BaRu2AsP [I4mm, tetragonal]
functional: rSCAN
density of states within about 0.2 eV of the Fermi energy: 0.338 states/eV per atom

Nb3W2Mo4 [P-3m1]
functional: MACE-MPA-0 (machine-learned potential)
remark: without LO-TO splitting
ω_max(Γ): 253 1/cm